{"compound": "(101) surface of α-cristobalite SiO2 with 4.9 Q³ silanols/nm²", "system": "band of the O-H stretch of OH bonded to Ru and Si (one mode per cell) at the reacting site after the step O-H* + Ru(EtCp)(dmpd) → O-Ru(EtCp)* + Hdmpd (dmpd = 2,4-dimethylpentadienyl), 1.6 nm² supercell", "method": "rev-vdW-DF2", "remark": "the product may have lower forms", "average bond length for the stretching mode [angstrom]": 0.973}
{"compound": "a-InGaZnO4 (low density, 5.24 g/cc)", "system": "O atom (bonded to 2 Ga and 1 Zn; 3.15 Å from the defect) at an O vacancy (charge +2; the missing O was bonded to 1 In and 2 Ga; nearest metals Ga at 1.9 Å, Ga at 2.2 Å, In at 2.7 Å, Ga at 3.2 Å and Zn at 3.5 Å)", "method": "DFT (r2SCAN)", "remark": "not checked against measurements; a learned potential made the glass; without the cell's charged background, about 0.2 eV higher per unit of positive charge; with the core hole its sign may differ", "initial-state O 1s core-level binding energy shift relative to the O average in the defect-free film [eV]": 0.40, "O 1s binding energy shift in the initial-state approximation, relative to the same atom without the defect [eV]": 0.08}
{"compound": "bare Ru(0001) surface", "system": "reaction [C2H3O2]* + Hf(MeCp)2Me(OMe) → Me* + [C2H3O2]Hf(MeCp)2(OMe)* (Hf(MeCp)2Me(OMe) = methoxo(methyl)bis(methylcyclopentadienyl)hafnium) at a full inhibitor layer of acetic acid (bound by AcOH → C2H3O2* + ½ H2; 7.6 per nm²), less one molecule per cell,, 1.57 nm² surface unit cell", "method": "r2SCAN+rVV10", "remark": "not checked against measurements", "reaction energy with the products still adsorbed, referenced to the separated reactants [eV]": -1.25}
{"compound": "a free-standing (100) film of 6 cation layers cut from antipolar orthorhombic (Pbca) HfO2", "system": "indexed on a 10.0 × 5.2 × 5.0 Å cell, with 2 H2O taken up on each face per 26 Å² cell", "method": "LDA on r2SCAN+rVV10 geometries", "remark": "the same calculation in r2SCAN+rVV10 missed its lab check", "γ_surf (mean of both faces, relative to the crystal and free H2O at 0 K) [J/m2]": -0.5, "adsorption energy per H2O relative to the bare film (negative if favorable) [eV]": -2.149}
{"compound": "Si", "space_group": "P63/mmc", "system": "Bi on Si's site at the I3 (T2) stacking fault on (0001), charge +1, relative to its site in the bulk", "method": "r2SCAN (VASP)", "remark": "not checked against measurements", "E_seg (hexagonal stacking, 1.2 Å from the fault midplane) [eV]": -0.012, "E_site at d = 2.0 Å from the fault center (cubic layer) [eV]": 0.062, "E_site at d = 4.3 Å from the fault center (cubic layer) [eV]": 0.062, "E_seg (hexagonal stacking, 5.1 Å from the fault midplane) [eV]": -0.004, "E_seg (hexagonal stacking, 13.8 Å from the fault midplane) [eV]": -0.001}
{"compound": "face-centered cubic lead", "method": "DFT-PBEsol", "remark": "not checked against measurements; the lattice has imaginary phonons at 295 K in one or more functionals", "specific Sharvin conductance, (001) plane [×10¹⁵ S/m²]": 0.990, "specific Sharvin conductance, (110) plane [×10¹⁵ S/m²]": 0.896, "specific Sharvin conductance, (111) plane [×10¹⁵ S/m²]": 0.945, "⟨G/A⟩ in the ballistic limit, averaged over all plane normals [×10¹⁵ S/m²]": 0.943}
{"compound": "Si36F8O68 model of FSG (SiOF) containing 7 atom % F", "system": "reaction Si-F + HBr → Si-Br + HF of one molecule with one Si-F bond, at one 1.58 Å bond picked as typical, with the attacked Si bonded to F at 1.58, O at 1.60, O at 1.60 and O at 1.63 Å, and the leaving F to 1 Si, before the molecule comes", "method": "r2SCAN+rVV10", "remark": "the glass is a bond-switching model", "q_Bader(attacked Si) [e]": 3.27, "Bader effective charge of the departing F atom [e]": -0.84}
{"compound": "ZrO2(-111) (monoclinic, fluorinated surface, 18.0 F/nm²)", "system": "reaction ZrH2* + 2 F* → Zr vacancy + ZrH2F2(g) at a top Zr atom (originally bonded to already come out onto the surface, 6.4 Å from its site, and has 6 F), rebuilt surface structure, A_cell = 1.33 nm²", "method": "HSE06-D3(BJ)//r2SCAN+rVV10", "remark": "not checked against measurements; includes a rearrangement of the surface; the surface has many rebuilt forms, and lower ones may exist; the surface is metastable, as it has a lower form", "E_des of the etch product [eV]": 3.06}